DFT results

Q: What does r²SCAN+rVV10 give for one Al atom on free-standing intact monolayer h-BN under 2% biaxial tension (adatom binding site, substrate supercell of 72 atoms)?
A: The highest filled level relative to the vacuum (on the atom's side) is -3.21 eV and the lowest empty level relative to the vacuum (on the atom's side) is -2.42 eV.

Q: What does rev-vdW-DF2//r²SCAN+rVV10 give for the reaction OH(surface) + HCl(g) → Cl(surface) + H2O(g) on hydroxylated rutile SnO2(110), with 4.7 terminal OH and 4.7 bridging OH per nm², after replacing 2.3 OH per nm² by Cl (lateral cell area of 1.29 nm²) (remark: not checked against measurements; sensitive to the slab's thickness)?
A: The mean reaction energy (from zero up to this coverage) is -0.32 eV and the mean reaction energy (from 0.8 per nm² up to this coverage) is -0.30 eV.

Q: What does ωB97M-V//ωB97X-D3(BJ) give for the gas-phase dissociation InCl3(NHMe2) → InCl2(NHMe2) + Cl (remark: not checked against measurements)?
A: The bond dissociation energy at 0 K is 4.09 eV.

Task: estimate the GGA-PBEsol result for wurtzite AlN with Mg on 16.7% of the cation sites and Ta on 8.33% of the cation sites ((0001) film at +2% biaxial strain, one quasi-random Al36Mg8Ta4N48 cell) (remark: the same calculation in r2SCAN+rVV10 missed its lab check).
Answer: electromechanical coupling kt² 22.7 %

Task: estimate the ωB97M-V without VV10//ωB97X-D3(BJ) result for gaseous SiCl4 (name: silicon tetrachloride).
Answer: dipole moment 0.00 D and mean static electronic polarizability 11.5 Å³

Q: What does CCSD(T)//PBE0-D3(BJ) give for the gas-phase reaction ZrEtCl3 → ZrHCl3 + C2H4 (remark: not checked against measurements; the saddle lies below the separated products)?
A: The activation enthalpy at 298 K (one step) is 118.6 kJ/mol.

Task: estimate the r²SCAN result for an O atom (bonded to 1 Ga and 2 Zn; 3.06 Å from the defect) at interstitial H (charge +1; as a hydroxyl; nearest metals Zn at 2.4 Å, Zn at 2.6 Å, Zn at 2.6 Å, Zn at 3.0 Å and Ga at 3.0 Å) in amorphous Ga-Zn oxide (Ga:Zn = 1:5) (remark: such values missed their lab check; a learned potential made the glass).
Answer: quadrupole coupling C_Q of ¹⁷O -4.46 MHz and field-gradient asymmetry η 0.70

Q: What does rev-vdW-DF2 give for orthorhombic CW$_2$?
A: The shortest C-C distance is 2.997 Å, the shortest C-W distance is 2.110 Å and the shortest W-W distance is 2.875 Å.

Q: What does PBEsol on rescaled r²SCAN geometries give for the V_Ti–S complex in AlTi (No. 123) (S adjacent to 4 Ti and 8 Al) (remark: not checked against measurements; run without spin, though r2SCAN would give the crystal moments)?
A: The binding energy of interstitial S to the vacancy (positive if they attract, without zero-point energy) is 2.24 eV and the binding energy of interstitial S to the vacancy (positive if they attract, with zero-point energy from r2SCAN) is 2.28 eV.

Q: What does transition-state theory on r²SCAN+rVV10 give for pyridine adsorbed on pristine Pt(111) (1.07 nm² supercell, gas pressure 10 Pa) (remark: its electronic state is in doubt)?
A: The log10 of the equilibrium fractional coverage by the intact molecule, ignoring reactions (250 °C) is 0.0.

Task: estimate the r²SCAN ΔSCF on r²SCAN+rVV10 geometries result for a Cl atom (bonded to 3 Cu of the surface) of the adsorbed product of the step HfCl4 → HfCl3* + Cl* on bare Cu(111) surface (adsorption density 1.14 nm⁻²) (remark: its lab check passed, but had no case like this; the product may have lower forms).
Answer: core-level Cl 2p3/2 binding energy (from the Fermi level, calibrated to one measured line) 198.31 eV

Task: estimate the r²SCAN result for oxygen vacancy in a metal-insulator-metal structure with amorphous Al$_2$O$_3$ and Mo(110) electrodes (in the a-Al$_2$O$_3$ dielectric, 5.7 Å from the terminating plane of the electrode at interface 2, first shell of 2 Al, density per area 8.9×10¹³ cm⁻²) (remark: one site in one model; includes a wider rearrangement of the stack; not checked against measurements).
Answer: formation energy at the electrode's Fermi level (against O2 molecules) 5.88 eV, scavenging energy to move this site's O into the electrode (negative if favourable) (between the electrode's inner atoms) 5.12 eV and energy to move this site's O to the nearer interface (negative if favourable) 1.98 eV